Calculated properties

initially bare Si(100), with buckled dimers (p(2×2)), then modified (added HBr: 3.4 per nm²), recoil ejection of Br from the surface, kick along the outward normal to the Br atom, which has 1 Br-Si bond to the surface and is outermost, 1.18 nm² cell at 0 K by r2SCAN molecular dynamics (remark: this method missed its lab check on differences between elements' cohesive energies; from the kinematics of one elastic head-on hit from behind, so not a sputtering threshold) -> He ion energy at which the maximum energy transfer equals the threshold recoil energy 26.9 eV, Ne ion energy at which the maximum energy transfer equals the threshold recoil energy 7.58 eV, Ar ion energy at which the maximum energy transfer equals the threshold recoil energy 5.49 eV, Kr ion energy at which the maximum energy transfer equals the threshold recoil energy 4.89 eV, Xe ion energy at which the maximum energy transfer equals the threshold recoil energy 5.19 eV, minimum incident electron energy to transfer the threshold recoil energy 154 keV